First-principles data

alpha-GaN, B–In defect pair (B_Ga–In_Ga), charge +1, spin 1/2, about C1 symmetry, nucleus: N with 3 Ga at 1.93 Å, with the most spin | r2SCAN on HSE06 geometries (remark: in a test radical the isotropic part was over 25% off the all-electron value) | isotropic ¹⁴N hyperfine coupling a: 54.7 MHz | axial ¹⁴N hyperfine coupling b (A∥ = a + 2b): 35.9 MHz
BN (space group F-43m), C–Mg defect pair (C_B–Mg_B), charge +1, spin 1/2, about Cs symmetry, nucleus: N with 4 B at 1.56 to 1.57 Å, 2.33 Å from the atom with the most spin, mean of 2 alike | PBEsol on HSE06 geometries | isotropic ¹⁴N hyperfine coupling a: 2.76 MHz | axial ¹⁴N hyperfine coupling b (A∥ = a + 2b): 3.25 MHz | quadrupole coupling eQVzz/h of ¹⁴N: 0.35 MHz | net spin on the atom (in its Voronoi cell): 0.051 electrons
wurtzite AlN, Ga–Ge defect pair (Ga_Al–Ge_Al), charge 0, spin 1/2, about Cs symmetry, nucleus: N with 4 Al at 1.88 to 1.89 Å, 4.8 Å from the atom with the most spin | r2SCAN on HSE06 geometries (remark: this charge is never the stable one; rough, as it's sensitive to the k-mesh; in a test radical the isotropic part was over 25% off the all-electron value) | isotropic ¹⁴N hyperfine coupling a: 9.57 MHz | axial ¹⁴N hyperfine coupling b (A∥ = a + 2b): 0.35 MHz